{"formula": "titanium germanide Ti2Ge", "sg": "P-62m, hexagonal", "xc": "HSE06 hybrid DFT", "computed band gap [eV]": 0.00}
{"formula": "barium palladium oxide BaPdO3", "sg": "P6_3mc, hexagonal", "case": "(11-20) surface, 8.5 Å thick layer", "xc": "DFT (PBEsol)", "computed band gap [eV]": 0.98}
{"formula": "ZrIrAs", "sg": "Imm2", "case": "(100) surface, 6.2 Å film", "xc": "mBEEF", "computed band gap [eV]": 0.00}
{"formula": "Hf5Zn intermetallic", "sg": "Cmmm, orthorhombic", "case": "(010) surface, 6.5 Å thick layer", "xc": "r2SCAN+SOC", "computed band gap [eV]": 0.00}
{"formula": "magnesium iridium phosphide MgIrP", "sg": "P2_1/c, monoclinic", "case": "(010) surface, 10.3 Å thick layer", "xc": "HSE06 hybrid DFT", "computed band gap [eV]": 0.00}
{"formula": "CuAl4 intermetallic", "sg": "R-3m, rhombohedral", "case": "(0001) surface, 11.1 Å thick layer", "xc": "HSE06 hybrid DFT", "computed band gap [eV]": 0.00}
{"formula": "(111)-oriented cubic rubidium hexaiodopalladate surface", "case": "19.1 Å thick layer", "xc": "HSE06 hybrid DFT", "computed band gap [eV]": 0.73}
{"formula": "cesium silver bismuth chloride CsAgBiCl6", "sg": "C2, monoclinic", "xc": "r2SCAN meta-GGA", "computed band gap [eV]": 0.00}
{"formula": "Ti4Ta4W3 intermetallic", "sg": "C2/m, monoclinic", "case": "(100) surface, 14.4 Å thick layer", "xc": "HSE06 hybrid DFT", "computed band gap [eV]": 0.00}
{"formula": "zirconium tantalum sulfide Zr3TaS8", "sg": "R-3m, rhombohedral", "case": "two-dimensional crystal, 3-layer slab", "xc": "r2SCAN+D3(BJ)", "computed band gap [eV]": 0.00}
{"formula": "CdHg3STe3", "sg": "Amm2", "xc": "HSE06 hybrid DFT", "computed band gap [eV]": 0.19}
{"formula": "Ba3Mg2 intermetallic", "sg": "P4/mmm, tetragonal", "case": "(101) surface, 12.6 Å thick layer", "xc": "r2SCAN meta-GGA", "computed band gap [eV]": 0.00}
{"formula": "(010)-oriented Pb5S3Te2 surface", "sg": "R-3m, rhombohedral", "case": "4.3 Å thick layer", "xc": "HISS", "computed band gap [eV]": 2.06}
{"formula": "HfPd2Au6", "sg": "C2/m", "case": "(001) surface, 12.3 Å film", "xc": "HSE06 hybrid DFT", "computed band gap [eV]": 0.00}
{"formula": "Fe2Co intermetallic", "sg": "P-6m2, hexagonal", "case": "(11-20) surface, 7.3 Å thick layer", "xc": "HSE06 hybrid DFT", "computed band gap [eV]": 0.00}
{"formula": "barium calcium germanide BaCa3Ge2", "sg": "Pmc2_1, orthorhombic", "xc": "HSE12+SOC", "computed band gap [eV]": 0.85}
{"formula": "cobalt aluminum chloride CoAlCl6", "sg": "C2, monoclinic", "case": "two-dimensional crystal, 2-layer slab", "xc": "GW (G0W0 from r2SCAN)", "computed band gap [eV]": 4.47}
{"formula": "magnesium beryllium mercury sulfide MgBeHg4S6", "sg": "Cm, monoclinic", "xc": "revPBE0", "computed band gap [eV]": 2.37}
{"formula": "Sn2Ni4Sr4SiGe5", "sg": "Cm, monoclinic", "xc": "HSEsol", "computed band gap [eV]": 0.00}
{"formula": "RuIr2Cu2Al4 intermetallic", "sg": "I-4m2, tetragonal", "case": "(100) surface, 4.0 Å thick layer", "xc": "HSE06 hybrid DFT", "computed band gap [eV]": 0.20}
{"formula": "SnSiN2", "sg": "Ima2, orthorhombic", "xc": "DFT (PBEsol)", "computed band gap [eV]": 0.59}
{"formula": "Nd2Cu2Cd", "sg": "Cmmm", "xc": "HSE06 hybrid DFT", "computed band gap [eV]": 0.00}
{"formula": "hafnium zirconium titanium nitride HfZrTi2N4", "sg": "P4mm, tetragonal", "case": "(110) surface, 8.8 Å thick layer", "xc": "MS-B86bl", "computed band gap [eV]": 0.00}
{"formula": "TiRh5Zn2", "sg": "I4/mmm", "case": "(100) surface, 9.8 Å film", "xc": "r2SCAN meta-GGA", "computed band gap [eV]": 0.00}